Simulation summary

| Formula | System | Functional | Remark | Initial-state O 1s binding-energy shift (relative to its element's mean in the defect-free film) [eV] | Initial-state O 1s binding-energy shift (relative to the same atom without the defect) [eV] |
|---|---|---|---|---|---|
| amorphous InGaZnO4 (cooled at 270 K/ps) | O atom (bonded to 3 In; 3.35 Å from the defect) at an O vacancy (charge +2; the missing O was bonded to 1 In and 2 Zn; nearest metals Zn at 2.6 Å, Zn at 2.7 Å, In at 3.1 Å, Zn at 3.5 Å and Ga at 3.6 Å) | r2SCAN | not checked against measurements; a learned potential made the glass; includes a lasting rearrangement of the glass; without the cell's charged background, about 0.2 eV higher per unit of positive charge; with the core hole its sign may differ | 0.15 | 0.39 |